formula  system  functional  remark  shortest bond length between an Cl atom of the adsorbate and an Ta atom of the surface [angstrom]
Cl$_{2}$ on Ta-ended bare θ-TaN(0001)  coverage 1.12 per nm², reacted: split into 2 × Cl (on Ta), 1 Cl-Cl bond opened  rev-vdW-DF2  the surface is metastable, as it has a lower form  2.48